DFT results

LaLiSi3 [I4mm], on the lattice of LaRhSi3 | PBEsol+SOC | density of states N(E) averaged over approximately EF ± 0.2 eV 0.400 states/eV per atom
Ti3NbN4 [Cmmm] | PBEsol | density of states N(E) averaged over approximately EF ± 0.2 eV 0.419 states/eV per atom | arithmetic mean of the Voigt and Reuss shear moduli 194.3 GPa | E_Hill 481.9 GPa | ν_VRH 0.240 | polycrystalline longitudinal elastic wave velocity vl 9.481 km/s | isotropic aggregate VS 5.547 km/s
HfCo2Si2 [I4/mmm] | LDA | density of states N(E) averaged over approximately EF ± 0.2 eV 0.503 states/eV per atom
tetragonal TiH2 | PBE | density of states N(E) averaged over approximately EF ± 0.2 eV 0.403 states/eV per atom | average vF 2.400 10⁵ m/s | Drude ħω_p (rms average over x, y and z) 3.098 eV | ħω_p,ab 3.018 eV | ħω_p,c 3.253 eV | bulk resistivity × MFP, directional mean 15.18 10⁻¹⁶ Ω m²
PbBaO3 [R3m] | PBE | density of states N(E) averaged over approximately EF ± 0.2 eV 0.122 states/eV per atom
body-centered cubic Ba, at 4.5 gigapascals | r2SCAN (remark: doubtful) | density of states N(E) averaged over approximately EF ± 0.2 eV 1.073 states/eV per atom
VSi3 [I4/mmm] | WC | density of states N(E) averaged over approximately EF ± 0.2 eV 0.760 states/eV per atom
rocksalt NbC | PBEsol | density of states N(E) averaged over approximately EF ± 0.2 eV 0.361 states/eV per atom | average vF 8.164 10⁵ m/s | Drude ħω_p (rms average over x, y and z) 7.580 eV | bulk resistivity × MFP, directional mean 7.062 10⁻¹⁶ Ω m²
TiAg [I41/amd] | optB88-vdW | density of states N(E) averaged over approximately EF ± 0.2 eV 0.958 states/eV per atom | average vF 2.737 10⁵ m/s | spin polarization near EF 41.30 % | largest single-site spin moment (m_max) 1.089 Bohr magnetons
tetragonal CaSi2 | PBEsol | density of states N(E) averaged over approximately EF ± 0.2 eV 0.262 states/eV per atom | Drude ħω_p (rms average over x, y and z) 4.034 eV | ħω_p,ab 4.409 eV | ħω_p,c 3.153 eV | bulk resistivity × MFP, directional mean 21.70 10⁻¹⁶ Ω m² | ρλ figure of merit for basal-plane transport 18.94 10⁻¹⁶ Ω m²
NbTaGe [P3m1] | WC | density of states N(E) averaged over approximately EF ± 0.2 eV 0.519 states/eV per atom | average vF 4.301 10⁵ m/s
LaTe [Fm-3m], on the lattice of InTe | PBEsol | density of states N(E) averaged over approximately EF ± 0.2 eV 0.600 states/eV per atom | average vF 7.200 10⁵ m/s | Drude ħω_p (rms average over x, y and z) 5.458 eV | bulk resistivity × MFP, directional mean 12.67 10⁻¹⁶ Ω m²